formula & symmetry & method & result \\
\hline
Pb4HfTi3O12 & I4mm & DFT-HSE06 & calculated energy gap including spin-orbit interaction 3.25 eV \\
Ag15InAl16Te8S24 & P1, no. 1 & HSEsol & calculated energy gap including spin-orbit interaction 1.77 eV; calculated density 4.48 g/cm^3; formation energy ΔEcp relative to the most competing phases 84 meV per atom \\
Ag15Mg8GaSi8Se32 & P-4, no. 81 & HSEsol & calculated energy gap including spin-orbit interaction 0.96 eV; calculated density 4.87 g/cm^3; formation energy ΔEcp relative to the most competing phases 63 meV per atom \\
Ag22Cu8TiTa8MoTe40 & P-4, no. 81 & DFT-r2SCAN & calculated energy gap including spin-orbit interaction 0.40 eV \\